r2SCAN run on BaLaGaO₄ (space group P2₁2₁2₁) finished: total magnetic moment per atom = 0.00 μB/atom
r2SCAN run on BaCaGe (space group Pnma), (2 0 1) facet finished: surface formation energy = 0.64 J/m²
Meep, on r²SCAN run on MgGaAl (space group Pnma), gap: HSE06, wavelength: 193, period: 100, width: 30, height: 300 finished: wire-grid PER at 193 nm = 7.2 dB, TM transmittance of the wire-grid polarizer at 193 nm = 22 %
r²SCANh run on Ti3W2O12 (space group Pbcn) finished: theoretical band gap Eg = 3.56 eV
r2SCAN run on CaGdPt₄ (space group F4̄3m), (1 1 0) facet finished: surface formation energy = 1.49 J/m²
GW (G₀W₀@r²SCAN) run on Li₂HgGeO₄ (space group I4̄2m), start: r²SCAN finished: theoretical band gap Eg = 3.21 eV
LDA run on TiWCu (space group P4/nmm) finished: volume per atom = 13.9 Å3/atom
r2SCAN run on ScNbNi₂Ge₂ (space group R3m) finished: total magnetic moment per atom = 0.00 μB/atom